Mg2Zn3O5 [Cm] by GGA-PBEsol → hole conductivity effective mass (directional harmonic mean) 0.768 m_e